First-principles data

Compound; Case; Functional; Remark; Activation barrier from the adsorbed reactant [eV]; Reverse activation barrier from the separately adsorbed products [eV]
HBr* → Br* + H* on Br-precovered Mo(110) (6.2 Br atoms/nm²); lateral cell area: 1.12 nm²; optB88-vdW//rev-vdW-DF2; "the same calculation in rev-vdW-DF2 missed its lab check on clean surfaces' barriers; the saddle is mainly another motion than the bond's breaking"; 0.06; 2.24